{"formula": "Sr2PdCuAs4 (010) surface", "sg": "Amm2, orthorhombic", "case": "11.0 Å film", "xc": "hybrid DFT (HSE06)", "work function φ [eV]": 3.77}
{"formula": "Tl4ZrS4", "sg": "C2/m, monoclinic", "case": "zinc on the thallium site (ZnTl) (4-fold site), 1 in 12", "xc": "r2SCAN+rVV10", "cell parameter a [angstrom]": 14.04, "lattice parameter b [angstrom]": 3.832, "c-axis length [angstrom]": 10.36, "mean distance between the dopant and its 4 nearest neighbours [angstrom]": 2.478, "volume change per atom [%]": -0.478}